methylated amorphous SiO2 (a model of SiOCH), with 2.8 Si-CH3 and 1.4 OH per nm², SiHCl3 adsorbed, 1.45 nm² cell by transition-state theory on ωB97M-V//r²SCAN+rVV10 (remark: not checked against measurements; one patch of a glass that a learned potential made; the slab may have a lower form) => Arrhenius activation energy of molecular desorption (250 °C) 0.43 eV, log10 of the rate constant of molecular desorption in s⁻¹ (150 °C) 10.8, log10 of the rate constant of molecular desorption in s⁻¹ (250 °C) 11.8, log10 of the rate constant of molecular desorption in s⁻¹ (350 °C) 12.4, log10 of the rate constant of molecular desorption in s⁻¹ (450 °C) 12.9